Compound & System & Functional & Remark & Result \\
\hline
a-SiO$_{2}$ with an OH site density of 4.1 sites/nm² & reaction Mo(CO)6 → Mo(CO)5* + CO at a full inhibitor layer of trimethoxy(propyl)silane (bound by Si(nPr)(OMe)3 + H* → SiC5H13O2* + CH4O; 2.8 per nm²), less one molecule per cell,, 1.45 nm² cell, gas at 10 Pa & transition-state theory on optB88-vdW//r2SCAN+rVV10 & not checked against measurements; one patch of a glass that a learned potential made; the slab has a lower form; with estimated vibrations & Arrhenius activation energy of the reaction from the adsorbed state (250 °C) 1.15 eV; log10 of the rate constant of the reaction from the adsorbed state in s⁻¹ (250 °C) 0.6; log10 of the reverse rate constant in s⁻¹ (250 °C) 8.3; log10 of the reaction probability per collision (250 °C) -7.9 \\
clean (110) facet of W & reaction [C8H17O3P]H* + HfCp(NMe2)3 → [C8H17O3P]Hf(C5H5)(NMe2)2* + HNMe2 (HfCp(NMe2)3 = (cyclopentadienyl)tris(dimethylamido)hafnium) at a full inhibitor layer of octylphosphonic acid (bound by OctPO3H2 → PC8H18O3* + ½ H2; 5.4 per nm²), less one molecule per cell,, 1.48 nm² cell & optB88-vdW//r2SCAN+rVV10 & not checked against measurements; from a constrained structure, not a true saddle; the reference layer relaxed to a lower form & transition-state energy (relative to the separated reactants) 6.65 eV; activation barrier (from the adsorbed state) 7.57 eV \\
uncovered TiN(100) compared with amorphous SiO$_{2}$ having an OH density of 4.1 nm⁻² & initial uptake of tricarbonyl(trimethylenemethane)ruthenium after the inhibitor butylamine (100 Pa; a layer with a one-molecule gap in each cell wherever it stays), precursor at 10 Pa & transition-state theory on r2SCAN+rVV10 (no better than guessing on published processes) & this method missed its lab check on sticking probabilities; first steps on ideal surfaces, not a film's selectivity; one patch of a glass that a learned potential made; the reference surface relaxed to a lower form; the slab has a lower form; this approach missed its lab check on selectivity; uptake on TiN(100) is rough & log10 of the uptake rate on TiN(100) over that on SiO2 (150 °C) -18.6 \\
clean Ru(0001) single-crystal surface & ordered monolayer of the phosphonic acid C12H24F3O3P (R-PO(OH)2 → RPO3H* + ½ H2, R = 12,12,12-trifluorododecyl), 4.54 molecules per nm², 2 per cell & BEEF-vdW on rev-vdW-DF2 geometries & this kind of calculation missed its lab check; such changes were mostly too negative & change in work function on coating -0.96 eV \\
InGaZnO$_{4}$ (amorphous, quench rate = 270 K/ps) & O atom (bonded to 2 Ga and 1 Zn; 3.11 Å from the defect) at an O vacancy (charge 0; the missing O was bonded to 2 In, 1 Ga and 1 Zn; nearest metals Ga at 1.5 Å, Zn at 2.2 Å, In at 2.3 Å, In at 2.8 Å and Ga at 3.3 Å) & DFT-r2SCAN & not checked against measurements; a learned potential made the glass; with the core hole its sign may differ & initial-state O 1s binding-energy shift (relative to its element's mean in the defect-free film) 0.07 eV; initial-state O 1s binding-energy shift (relative to the same atom without the defect) -0.07 eV \\
bare Mo(110) & ordered monolayer of the phosphonic acid C2H7O3P (R-PO(OH)2 → RPO3H* + ½ H2, R = ethyl), 4.77 molecules per nm², 1 per cell & optB88-vdW on rev-vdW-DF2 geometries & this kind of calculation missed its lab check; such changes were mostly too negative; noisy by about 0.05 eV & change in work function on coating -2.73 eV \\
otherwise clean Si(001)-(2×1) surface & band of the Ge-Cl stretch of Cl bonded to Ge (one mode per cell) at the reacting site before the step H* + Cl* → HCl(g) (at neighbouring atoms of two dimers in one row (Si-H and Ge-Cl)), 2.4 nm² cell & DFT-PBEsol & not checked against measurements & infrared intensity (per cell, field normal to the surface) 18 km/mol \\
Ga-N bond breaking by acid hydrolysis (H$_{3}$O⁺, aqueous) in the Ga(OH)$_{2}$(H$_{2}$O)-NHGa(OH)$_{2}$(H$_{2}$O) cluster model of GaN & 3 further explicit waters, etchant at 1 mol/L, hydrolysis & ωB97M-V/C-PCM//B3LYP-D4 & this method missed its lab check; the metal has fewer neighbors than in many solids, so may react far more easily than its film; the metal may hold too few waters; ωB97M-V's barriers on metals are below measured ones; forms with a further bridge, which can be much lower, were left out & Gibbs energy barrier at 25 °C (largest rise from the reactants or any minimum reached first) 57.2 kJ/mol; log10 of the Eyring rate per bond in s⁻¹ (25 °C, 1 mol/L of etchant) 2.8 \\